{"compound": "CaAg6Ga2", "space_group": "P4/mmm", "method": "r2SCAN", "real permittivity ε′ at 633 nm": -17, "imaginary permittivity ε″ at 633 nm": 9.9}